Calculations on SnZnSi2O7 [C2] with DFT-PBE (remark: without LO-TO splitting) yield a highest zone-center phonon of 1093 cm-1.
Calculations on BST50 (BaSrTi2O6) [Pmm2] (+0.75% uniaxial strain along [100]) with DFT-PBEsol yield a lattice constant a of 3.962 Å, a lattice constant b of 7.848 Å, a lattice constant c of 3.967 Å, a density of 5.608 g/cm³, a mean distance to the nearest neighbour of 2.083 Å and a shortest distance from Ba to its first shell of neighbours of 2.772 Å.
Calculations on GaInN2 [Cm] with revPBE+D3(BJ) yield an electron effective mass of 0.08 m_e.
Calculations on Sr2PdO3 [Immm] (-1.5% biaxial strain in the (100) plane) with MACE-MPA-0 (machine-learned potential) yield a lowest optical phonon at the zone centre (negative if imaginary) of -103.8 cm⁻¹.